{"formula": "ordered NaBr0.2I0.8", "sg": "I4/mmm, #139", "xc": "PBEsol+D3(BJ)", "calculated bandgap energy [eV]": 3.94}
{"formula": "VAlO4", "sg": "P2/c, #13", "xc": "HSE06", "atomic volume [A^3/atom]": 9.0}